Computed values

amorphous In-Zn oxide (In:Zn = 1:3), Zn atom (bonded to 4 O; 3.22 Å from the defect) at an O vacancy (charge 0; the missing O was bonded to 1 In and 3 Zn; nearest metals Zn at 1.7 Å, In at 1.9 Å, Zn at 2.1 Å, Zn at 2.4 Å and Zn at 3.2 Å) | r2SCAN (remark: not checked against measurements; a learned potential made the glass; it may ionize in a larger cell; with the core hole its sign may differ) | initial-state Zn 1s core-level binding energy shift relative to the Zn average in the defect-free film -0.24 eV | Zn 1s BE shift (initial state only, same atom, defective minus pristine) 0.14 eV
In-Zn-O in the amorphous phase (In:Zn at. ratio 5:1), O atom (of those within 4 Å) whose 1s level changes most at an O vacancy holding one H (charge +1) | r2SCAN (remark: such values missed their lab check; a learned potential made the glass) | average magnitude of C_Q = e²qQ/h for ¹⁷O across 6 sites 3.47 MHz | lower end of the range of ¹⁷O C_Q magnitudes across 6 sites 1.40 MHz | largest absolute ¹⁷O NQCC (C_Q) of 6 oxygen sites 5.74 MHz | SD (1σ) of abs(C_Q) for ¹⁷O over 6 sites 1.80 MHz
low-density amorphous structure of InGaZnO4 at 5.53 grams per cubic centimetre, Ga atom (bonded to 4 O; 3.49 Å from the defect) at interstitial H (charge -1; as H on metal; nearest metals Zn at 1.7 Å, In at 1.9 Å, Zn at 3.0 Å, Ga at 3.3 Å and Ga at 3.5 Å) | LAK on r²SCAN geometries (remark: such values missed their lab check; a learned potential made the glass; usually not the lowest form at this charge) | ⁷¹Ga C_Q 24.1 MHz
gas-phase fragmentation of the NbBr3⁻ anion to Br⁻ and neutral NbBr2 | ωB97M-V//ωB97X-D3(BJ) (remark: not checked against measurements) | fragmentation energy at 0 K 2.75 eV
In-substituted AlN in the layered hexagonal phase, kept flat, with In at 41.7% cation-site occupancy, stress-free, one quasi-random Al28In20N48 cell | r²SCAN+rVV10 (remark: not checked against measurements) | total energy difference with respect to the wurtzite phase 347.3 meV per formula unit
bulk SiGe (F-43m) in which 3.12% of the germanium sites are occupied by phosphorus (impurity density 7.3×10²⁰ cm⁻³), ordered alloy, periodic array of neutral dopants, at the undoped r2SCAN lattice, no spin-orbit coupling | HSE06 on r²SCAN geometries (remark: not checked against measurements) | band velocity renormalization v/v_undoped at the Fermi surface (corrected for Brillouin-zone folding) 0.97 | band-unfolding weight on the Fermi surface 89 % | P-projected weight of the band at EF 5.2 % | projection of the pristine host band onto the atom the dopant replaces, at the Fermi surface 1.7 %
Ga5Lu3Ni (space group P-62m), r2SCAN structure | LAK + Boltzmann transport with a constant mean free path (remark: not checked against measurements) | transverse orbital magnetoresistance Δρ/ρ at Bλ = 100 T nm (averaged over three axes) 2.5 % | transverse orbital magnetoresistance Δρ/ρ at Bλ = 1000 T nm (averaged over three axes) 69 % | orbital LMR at B × MFP = 100 T nm (mean of three axes) 0.99 % | orbital LMR at B × MFP = 1000 T nm (mean of three axes) 18 %
gaseous Hdmap⁺, doublet, cation of: 1-dimethylamino-2-propanol | ωB97X-D3(BJ) | lowest net spin Nα − Nβ on one CH3 group (Hirshfeld partitioning) 0.01 | highest Hirshfeld spin population on one CH3 group 0.11 | spin population (Hirshfeld) of the CH moiety 0.05 | spin population (Hirshfeld) of the OH moiety 0.01 | spin population (Hirshfeld) of the CH2 moiety 0.06 | Hirshfeld spin population ρ_spin(N) 0.64
cleavage of the MoS–Cl bond in gas-phase MoSCl | r²SCAN-D4//ωB97X-D3(BJ) (remark: not checked against measurements) | dissociation energy at 0 K 4.47 eV
homogeneous gas reaction in which BBr3 and BH3 swap ligands to yield BHBr2 and BH2Br | CCSD(T)//ωB97X-D3(BJ) (remark: not checked against measurements; its basis overbinds saddles with such heavy atoms, so the barrier is probably too low) | TS enthalpy at 298 K relative to separated reactants (singlet pathway, step 1 of 2) -8.9 kJ mol⁻¹
Ru(0001) surface with a 1/4 ML p(2×2) oxygen adlayer in hcp hollow sites, surface Ru atom (bonded to O and 9 Ru, and to Br of the adsorbate; 1.1 Å below the adsorbate-free surface's top heavy atom; one of 5 alike) beside reacted Br2 (split into 2 × Br (on Ru)), coverage 0.99 per nm² | r²SCAN ΔSCF on r²SCAN+rVV10 geometries (remark: other products may be lower) | Ru 3d5/2 core-electron binding energy (CEBE) from EF on a scale anchored to one measured line 280.21 eV | XPS chemical shift of Ru 3d5/2 from the substrate component 0.21 eV | initial-state component of the Ru 3d5/2 binding energy shift with respect to the substrate line 0.26 eV | final-state relaxation term in BE(Ru 3d5/2) − BE(substrate Ru 3d5/2) -0.05 eV
bare RuAl(110) surface, N atom (bonded to 2 H and C, and to Ru of the surface) of intact adsorbed tBuNH2, coverage 1.00 per nm² | r²SCAN ΔSCF on r²SCAN+rVV10 geometries (remark: not checked against measurements) | core-level N 1s binding-energy shift (relative to N bonded to 2 H and C in gaseous tBuNH2, after adding the adsorbate-free surface's work function) -0.05 eV | initial-state part of the N 1s shift (relative to N bonded to 2 H and C in gaseous tBuNH2, after adding the adsorbate-free surface's work function) 2.73 eV | final-state (screening) part of the N 1s shift (relative to N bonded to 2 H and C in gaseous tBuNH2, after adding the adsorbate-free surface's work function) -2.78 eV
bare TiN(100) surface, reaction InMe3 → C3H8In* + H* (by C-H scission, on the surface's metal atoms; InMe3 = trimethylindium), 1.16 nm² cell, gas at 10 Pa | transition-state theory on r²SCAN+rVV10 (remark: this method missed its lab check on sticking probabilities; assumes that the H is carried off; with estimated vibrations) | lg(r_net / s⁻¹) per site, competing pathways excluded, T = 150 °C -7.4 | lg(r_net / s⁻¹) per site, competing pathways excluded, T = 250 °C -4.3 | lg(r_net / s⁻¹) per site, competing pathways excluded, T = 350 °C -3.8 | lg(r_net / s⁻¹) per site, competing pathways excluded, T = 450 °C -3.4
gaseous Cu(O2CH)2, name: bis(formato)copper | r²SCAN-D4//ωB97X-D3(BJ) (remark: not checked against measurements; the double hybrid and the other functionals disagree) | vertical electron affinity 1.28 eV | adiabatic electron affinity including structural rearrangement of the anion 2.59 eV | vertical detachment energy of the rearranged anion 3.88 eV
wz-CoO(0001) with 5.7 bridging OH nm⁻², as a model of the native oxide on cobalt, reaction MoCl5 → MoCl4* + Cl* at a full inhibitor layer of acetylacetone (enol) (bound by Hacac + OH* → C5H7O2* + H2O; 2.8 per nm²), less one molecule per cell,, 1.40 nm² cell | rev-vdW-DF2//r²SCAN+rVV10 (remark: not checked against measurements; this method nearly closes the oxide's gap) | transition-state level, with the zero of energy at the separated reactants -3.15 eV | change in transition-state energy on inhibition, inhibited minus uninhibited, most favourable site on each surface 0.58 eV
the Ti vacancy on Al-terminated L10 TiAl(111), ideal cut, lowest-energy termination | RPBE (remark: not checked against measurements; its lowest form is 2 × Al vacancy plus Al on Ti's site plus Al adatom; may include the magnetism of the slab's underside; uses lower magnetic states in which it wasn't relaxed; this ideal face wouldn't be stable in equilibrium) | ΔEf^eff vs. stoichiometric bulk at 300 °C -0.06 eV
gas-phase ligand exchange AlH(CH3)2 + AlH3 → AlH2(CH3) + AlH2(CH3) | ωB97X-D3(BJ) | Al–C interatomic distance for the bond that reacts in the first reactant 1.95 Å | Al–C Mayer bond order in the first reactant (reacting bond) 1.06 | Hirshfeld partial charge on the Al atom of the first reactant 0.55 e | second reactant's reacting Al–H bond length 1.59 Å | second-reactant Mayer bond order for the Al–H bond that undergoes reaction 0.95 | Hirshfeld atomic charge q(Al) in the second reactant 0.49 e
wurtzite GaN with Lu on 16.7% of the cation sites, (0001) film at -3% biaxial strain, one quasi-random Ga40Lu8N48 cell, uniform polarization reversal through the layered hexagonal structure | r²SCAN+rVV10 | average anion displacement relative to the cations 1.381 Å | mean effective charge of an anion over its switching displacement -2.87 e
amorphous In-Ga-Zn oxide (In:Ga:Zn = 5:1:3), In atom (neighbours O at 2.15, 2.16, 2.16, 2.19 and 2.29 Å; nearest metal In at 3.13 Å; 2.47 Å from the defect) at an O vacancy (charge +1; the missing O was bonded to 2 In, 1 Ga and 1 Zn; nearest metals Ga at 2.1 Å, In at 2.2 Å, In at 2.5 Å, Zn at 2.5 Å and In at 3.5 Å) | LAK on r²SCAN geometries (remark: not checked against measurements; a learned potential made the glass; the structure isn't a minimum in HSE06; it may ionize in a larger cell; the isotropic part lacks core polarization; this form is never the stable one in HSE06) | ¹¹⁵In Fermi contact hyperfine coupling 631 MHz | principal hyperfine parameter Aii of ¹¹⁵In (smallest in magnitude) 611 MHz | second-strongest principal hyperfine coupling to the indium-115 nucleus 612 MHz | principal value of A(¹¹⁵In) with the largest magnitude 671 MHz
AlN(0001) with its top Al layer fully capped by NH2 and NH3 in a 3:1 ratio, C atom (in C4HF5; bonded to H and 2 C) of reacted hexafluorobutadiene (split into C4HF5 (with H from the slab, on N) and F (with no bond to the surface)), coverage 1.00 per nm² | HSE06 ΔSCF on r²SCAN+rVV10 geometries (remark: its lab check passed, but had no case like this; the slab has an unscreened polarization field; the slab's own field lowers the top's lines by roughly 0.55 eV against the substrate's; other products may be lower) | C 1s binding energy (referenced to the vacuum level of the adsorbate-free surface, calibrated to one measured line) 288.85 eV
corundum (Al2O3), C-for-Al substitution, charge 0, spin 1/2, about C3 symmetry | PBEsol on HSE06 geometries | total spin population on the Al atoms 0.05 electrons | total spin population on the C atoms 0.67 electrons | total spin population on the O atoms 0.28 electrons
MgO, interstitial F atom, charge -1, no free-carrier scattering | HSE06 (partly with r²SCAN force constants) + T-matrix and Boltzmann transport (remark: the same calculation in r2SCAN missed its lab check on dopants that give free carriers; the defect's scattering is probably a little low; may not be converged in the phonon mesh) | defect density required to reduce the lattice thermal conductivity by 10% at 300 K 1.3e+19 cm⁻³ | defect density required to reduce the lattice thermal conductivity by 50% at 300 K 2.3e+20 cm⁻³
OH-terminated α-cristobalite SiO2(101) bearing 4.9 single Si–OH groups per square nanometer, C atom (in C8H23HfN4; bonded to 3 H and C; one of 2 alike) of the adsorbed product of the step O-Hf(NEtMe)3* + Me2NNH2 → O-Hf(NEtMe)2(NHNMe2)* + HNEtMe (earlier: Hf(NEtMe)4 binds at O-H and loses NEtMe as HNEtMe), coverage 0.61 per nm² | r²SCAN on r²SCAN+rVV10 geometries (remark: the product may have lower forms) | net Bader charge of the carbon atom in the ground state 0.04 e | atoms-in-molecules (AIM) charge on C with the core vacancy present and its charge counted -1.08 e | Bader electrons gained by the adsorbate upon core-hole creation (overestimates the charge transfer) 0.05 | max–min spread in initial-state C 1s chemical shifts among like atoms 0.12 eV
isolated system of one neutral cesium atom and one neutral lead atom, lowest electronic state found, classical scattering by the repulsive part of the potential, Cs striking Pb at rest, by laboratory energy | scalar-relativistic r²SCAN (remark: not checked against measurements) | nuclear stopping power per unit atomic number density at 164 eV 511 eV Å² | nuclear stopping power per unit atomic number density at 492 eV 973 eV Å² | nuclear stopping power per unit atomic number density at 1641 eV 1870 eV Å² | nuclear stopping power per unit atomic number density at 4924 eV 3110 eV Å²